{"formula": "two-step Ru(C₆H₆)(1,3-CHD) → O₃ dosing sequence for thermal atomic layer deposition of Ru on the (101̄5) face of Ru", "case": "doses: 10 Pa for 2 s then 100 Pa for 10 s, with 5 s purges, chd: 1,3-cyclohexadiene", "xc": "a mean-field microkinetic model on rev-vdW-DF2 (worse than guessing on published processes)", "remark": "this model missed its lab check; every site acts as a step edge in the model; the precursor already loosens a ligand as it lands; the model has no sink for the precursor's carbon, so any that stays limits growth; saturation is unsure, as dense layers rebuild the surface; unlimited, CVD-like growth from an endless supply of gas", "net Ru growth per cycle (300 °C) [atoms/nm²]": 670}